First-principles data

| formula | symmetry | case | functional | remark | result |
|---|---|---|---|---|---|
| YRhAl5 | P4/mmm | neutral Al-on-Y antisite, 56-atom cell | r2SCAN+rVV10 | - | near-Fermi-level density of states (DOS, window half-width ≈ 0.4 eV) 0.274 states/eV per atom |
| (010) Ba₂CN₂I₂ surface | #12 | 9.5 Å thick layer | vdW-DF2 | doubtful: it includes the strain energy of another functional's geometry | E_surf 0.33 J m⁻² |
| (110) La₉Ga₄ surface | #87 | 8.6 Å thick layer | HSE12s | doubtful: it includes the strain energy of another functional's geometry | E_surf 0.99 J m⁻² |
| Mo₃ReS₅Se₃ | #8 | neutral S-site vacancy (V_S) (site 5 of 5), 24-atom simulation cell | HISS | - | near-Fermi-level density of states (DOS, window half-width ≈ 0.4 eV) 0.271 states/eV per atom |